[one-shot HSE06 on r²SCAN+rVV10 orbitals and geometries] Pca2_1 ZrO2 (011) slab in vacuum (8 cation layers), polar axis along c, 1 O replaced by NH on each surface per 38 Å² cell (remark: this method missed its lab check; it may have no barrier to the lower form; sensitive to the arrangement of H; only metastable; the k-mesh can miss a band edge): ionisation energy (from the bulk band edge, polarization's positive face) = 6.33 eV, ionisation energy (from the bulk band edge, polarization's negative face) = 7.40 eV
[r2SCAN meta-GGA] an extra Cl atom in amorphous Ta50C25N25, in one cell, at the highest saddle of the easiest endless path, with nearby atoms Ta 2.44, Ta 2.48, C 2.49, Ta 2.51, Ta 2.62, N 2.70, C 2.76, N 2.77, C 2.79, Ta 2.83, Ta 3.00 Å away (remark: a learned potential made the glass; no mode is imaginary here, as the unstable one also moves the host): vibrational frequency of Cl in the fixed host (lowest of three modes) = 251 cm⁻¹, vibrational frequency of Cl in the fixed host (middle of three modes) = 285 cm⁻¹, vibrational frequency of Cl in the fixed host (highest of three modes) = 397 cm⁻¹